Simulation summary

1. NiFe2OsO6 (R3): DFT (r2SCAN) maximum local moment m_max 3.70 μB, saturation magnetic polarisation Js 0.00 T, abs(P(EF)) 70 %, energetic preference for ferromagnetism over the lowest-lying alternative ordering -65 meV per magnetic atom
2. RbNbCl3 (P63/mmc): r2SCAN+rVV10 formation energy per atom -1.76 eV/atom